Simulation summary

InAl4 (P-3), (0001) surface | r2SCAN | surface energy: 0.36 J m-2